Simulation summary

Compound & Symmetry & Case & Functional & Remark & ε(0) & expt. \\
\hline
Rb₄HCl₂Br & P2/m, #10 & - & DFT (PBEsol) & - & 7.8 & - \\
beta-Si₃N₄ & P6₃/m, #176 & -2.25% [112̄0] uniaxial strain, lateral dimensions fixed & DFT (PBEsol) & - & 8.2 & unstrained Si3N4 (P63/m): static permittivity = 7.9 (ceramic, hot-pressed, at 10 GHz) \\
YK₂BiSeS₃ & Pm, #6 & cell parameters taken from YTl₂BiSeS₃ & DFT (PBEsol) & - & 18.6 & - \\
LaLuY₂O₆ & Pm, #6 & - & GAM & - & 27.3 & - \\
SrLa2SnO6 & R-3 & -4.5% uniaxial strain along [11-20], other dimensions held & DFT (r2SCAN) & - & 24.1 & - \\
LaSe2 & Immm & +2.25% biaxial strain in the (010) plane & DFT (r2SCAN) & - & 16.8 & - \\
CdTe & - & applied [001]–[110] shear of +2.25% & DFT (PBEsol) & doubtful & 12.0 & unstrained CdTe (zincblende, F-43m): static permittivity = 10.2 (300 K) \\
CuAl₃As₂Se₂ & P4̄m2, #115 & - & DFT (r2SCAN) & - & 9.6 & - \\
ordered NaIn₀.₅Al₀.₅Se₀.₅S₁.₅ & P1, #1 & - & DFT (PBEsol) & - & 8.2 & - \\
ZnS & P3m1, #156 & (112̄0) in-plane biaxial strain of -1% & DFT (r2SCAN) & - & 8.4 & unstrained ZnS (sphalerite, F-43m): static permittivity = 7.9 (at radio frequency) \\
Cd₂ZrO₄ & Imma, #74 & - & r²SCAN+D3(BJ) & - & 17.0 & - \\
BeO₂ & Pa3̄, #205 & (001) in-plane biaxial strain of +1% & DFT (r2SCAN) & - & 16.8 & - \\